DFT results

Compound, Case, Method, Remark, Result
bare Rh(111), "ordered monolayer of the thiol C6H6S (R-SH → RS* + ½ H2, R = phenyl), 4.6 molecules per nm², 2 per cell", optB88-vdW on rev-vdW-DF2 geometries, not checked against measurements, "reaction energy per molecule (from the uncoated surface and the gas, negative if favourable) -2.08 eV"
bare Al(111), "ordered monolayer of the thiol C11H22S (R-SH → RS* + ½ H2, R = undec-10-enyl), 4.84 molecules per nm², 1 per cell", rev-vdW-DF2, not checked against measurements; a thicker slab binds a little more weakly, "reaction energy per molecule (from the uncoated surface and the gas, negative if favourable) -1.95 eV; reaction energy per area (from the uncoated surface and the gas, negative if favourable) -9.4 eV/nm²"